Calculated properties

r2SCAN, with HSE06's ε∞ run on IrSr3O6 (No. 14) finished: max. Gamma-point phonon frequency (incl. LO/TO splitting) = 730 cm-1, static birefringence = 0.388
r2SCAN+U, with HSE06's ε∞ run on dicalcium cuprate (Ca2CuO3) (No. 71) finished: max. Gamma-point phonon frequency (incl. LO/TO splitting) = 748 cm-1, static birefringence = 0.514
r2SCAN, with HSE06's ε∞ run on ZrGd2O5 (No. 63) finished: max. Gamma-point phonon frequency (incl. LO/TO splitting) = 758 cm-1, refractive index for light polarised along the slowest principal axis = 1.90
r2SCAN+U, with HSE06's ε∞ run on calcite-type VBO3 (R-3c) finished: max. Gamma-point phonon frequency (incl. LO/TO splitting) = 1381 cm-1, refractive index for light polarised along the slowest principal axis = 2.04
r2SCAN+U, with HSE06's ε∞ run on brownmillerite Fe2Sr2O5 (No. 46) finished: max. Gamma-point phonon frequency (incl. LO/TO splitting) = 715 cm-1
r2SCAN+U, with HSE06's ε∞ run on langasite-type Fe3Ba3SbSi2O14 finished: max. Gamma-point phonon frequency (incl. LO/TO splitting) = 1011 cm-1, refractive index for light polarised along the slowest principal axis = 1.88
r2SCAN+U, with HSE06's ε∞ run on NiGeB2O6 (No. 148) finished: max. Gamma-point phonon frequency (incl. LO/TO splitting) = 1425 cm-1, refractive index for light polarised along the slowest principal axis = 1.89
r2SCAN+U, with HSE06's ε∞ run on GaFeBi2O6 (No. 146) finished: max. Gamma-point phonon frequency (incl. LO/TO splitting) = 675 cm-1
r2SCAN, with HSE06's ε∞ run on ZnGdCsO3 (No. 63) finished: max. Gamma-point phonon frequency (incl. LO/TO splitting) = 592 cm-1, static birefringence = 2.72
r2SCAN+U, with HSE06's ε∞ run on MoTaCa2O6 (No. 14) finished: max. Gamma-point phonon frequency (incl. LO/TO splitting) = 805 cm-1, refractive index for light polarised along the slowest principal axis = 2.20
r2SCAN+U, with HSE06's ε∞ run on AlFeNa2Si4O12 (No. 5) finished: max. Gamma-point phonon frequency (incl. LO/TO splitting) = 1169 cm-1
r2SCAN+U, with HSE06's ε∞ run on NiMgGe2O6 (No. 146) finished: max. Gamma-point phonon frequency (incl. LO/TO splitting) = 743 cm-1, refractive index for light polarised along the slowest principal axis = 1.93
r2SCAN+U, with HSE06's ε∞ run on γ-CuMoO4 (P-1) finished: max. Gamma-point phonon frequency (incl. LO/TO splitting) = 1021 cm-1, static birefringence = 0.737
r2SCAN, with HSE06's ε∞ run on gadolinium pyrosilicate (Gd2Si2O7) (No. 62) finished: max. Gamma-point phonon frequency (incl. LO/TO splitting) = 1070 cm-1, width of the negative-permittivity region between 770 and 1250 cm⁻¹ = 55.5 cm-1
r2SCAN+U, with HSE06's ε∞ run on Ge2VO6 (No. 15) finished: max. Gamma-point phonon frequency (incl. LO/TO splitting) = 1002 cm-1, refractive index for light polarised along the slowest principal axis = 1.99
PBEsol+U run on Nb3CaO6 (No. 71) finished: max. Gamma-point phonon frequency (incl. LO/TO splitting) = 690 cm-1, lowest polar transverse optical phonon frequency ω_TO = 123 cm-1, total bandwidth of hyperbolic dispersion = 280 cm-1
r2SCAN+U, with HSE06's ε∞ run on Ni9ZnO10 (No. 2) finished: max. Gamma-point phonon frequency (incl. LO/TO splitting) = 591 cm-1, refractive index for light polarised along the slowest principal axis = 2.24
r2SCAN+U, with HSE06's ε∞ run on vanadium monoxide (VO) (No. 59) finished: max. Gamma-point phonon frequency (incl. LO/TO splitting) = 636 cm-1, refractive index for light polarised along the slowest principal axis = 2.40
r2SCAN, with PBEsol+U's ε∞ run on MnMgTe2 (No. 122) finished: max. Gamma-point phonon frequency (incl. LO/TO splitting) = 269 cm-1
r2SCAN+U, with HSE06's ε∞ run on CuGd3O6 (No. 65) finished: max. Gamma-point phonon frequency (incl. LO/TO splitting) = 664 cm-1
r2SCAN, with HSE06's ε∞ run on YGd3O6 (No. 148) finished: max. Gamma-point phonon frequency (incl. LO/TO splitting) = 614 cm-1
r2SCAN+U, with HSE06's ε∞ run on Cr3RbO8 (No. 12) finished: max. Gamma-point phonon frequency (incl. LO/TO splitting) = 1039 cm-1, static birefringence = 0.675
r2SCAN, with HSE06's ε∞ run on WMn3O6 (No. 148) finished: max. Gamma-point phonon frequency (incl. LO/TO splitting) = 783 cm-1
r2SCAN+U, with PBEsol+U's ε∞ run on delafossite cuprous ferrite finished: max. Gamma-point phonon frequency (incl. LO/TO splitting) = 684 cm-1